Calculated properties

An O atom (bonded to 4 In; 3.24 Å from the defect) at an O vacancy (charge 0; the missing O was bonded to 4 In; nearest metals In at 1.6 Å, In at 2.1 Å, In at 2.1 Å and In at 2.7 Å) in amorphous In2O3 was studied in r²SCAN (remark: not checked against measurements; a learned potential made the glass; it may ionize in a larger cell; with the core hole its sign may differ), where its initial-state O 1s core-level binding energy shift relative to the O average in the defect-free film equals 0.27 eV and its initial-state ΔBE(O 1s) vs. the same atom without the defect equals 0.04 eV.
Substitutional aluminum on the yttrium site neighboring hydrogen in an interstitial position in bixbyite Y2O3 (C1-symmetric defect with net charge +1) was studied in RPBE at r²SCAN's lattice (remark: the structure may be metastable in r2SCAN), where its hydrogen–oxygen bond distance in the defect center equals 0.995 Å, its d(H···O) from the defect H to the closest acceptor it faces equals 1.768 Å and its average distance between the defect Al atom and 4 neighboring O atoms equals 1.858 Å.
Within r²SCAN, SiO2 (space group P3121, no. 152) (trigonal α-quartz lattice, stretched along [0001], other strains unconstrained) is found to have a dilatation at 13.8% applied strain in tension of 10.0 %, a dilatation at 15% applied strain in tension of 10.1 %, a dilatation at 17.5% applied strain in tension of 10.3 %, a dilatation at 20% applied strain in tension of 10.4 %, a dilatation at 22.5% applied strain in tension of 10.6 % and a dilatation at 25% applied strain in tension of 10.9 %.
Within rev-vdW-DF2, Al(CH3)F(ads) → Al(CH3)(ads) + F(ads) on Al-terminated RuAl(100) (remark: this method missed its lab check) is found to have an activation energy (E_a) relative to the adsorbed reactant state of 0.85 eV.
Substitutional chromium on the hafnium site in ZrHfO4 (space group Cmmm, no. 65) was studied in r²SCAN with HSE06 band edges (remark: less sure for a partly filled d or f shell; the host's gap may be too narrow; this method missed its lab check), where its charge-state transition level (-1/-2) referenced to the VBM equals 4.56 eV and its charge-state transition level (-1/-2) under the CBM equals 0.74 eV.
Pt_Se defect in a free-standing 2H-MoSe2 monolayer was studied in r²SCAN+rVV10 + SOC (remark: such values missed their lab check), where its charge-state transition level (0/-1) referenced to the VBM equals 1.53 eV, its charge-state transition level (0/-1) under the CBM equals -0.06 eV and its Fermi-level position of the 0/-1 charge-state transition, with the vacuum level as zero equals -3.96 eV.
An As atom (bonded to 1 H at 1.51 Å, 1 Al at 2.44 Å, 1 Ga at 2.53 Å and 1 In at 2.65 Å; bonded to the added H; 1.4 Å into the In0.5Ga0.5As from the interface) at a regular As-As bond with added H (charge +1; 1.4 Å into the In0.5Ga0.5As from the interface) in a stack of As-terminated In0.5Ga0.5As(001) capped with Al2O3 was studied in r²SCAN ΔSCF on HSE06 geometries (remark: atoms' shifts narrowly missed their lab check; one small model of the interface; the alloy is an ordered stand-in), where its As 3d BE shift (reference: mean line position inside defect-free In0.5Ga0.5As) equals 0.59 eV.
Within r²SCAN, an In atom (bonded to 5 O; 3.79 Å from the defect) at an O vacancy (charge +2; the missing O was bonded to 2 In, 1 Ga and 1 Zn; nearest metals In at 2.3 Å, In at 2.3 Å, Zn at 2.5 Å, Ga at 2.9 Å and Ga at 3.2 Å) in amorphous InGaZnO4 (remark: not checked against measurements; a learned potential made the glass; without the cell's charged background, about 0.2 eV higher per unit of positive charge; with the core hole its sign may differ) is found to have an initial-state In 1s core-level binding energy shift relative to the In average in the defect-free film of 0.05 eV and an initial-state ΔBE(In 1s) vs. the same atom without the defect of 0.12 eV.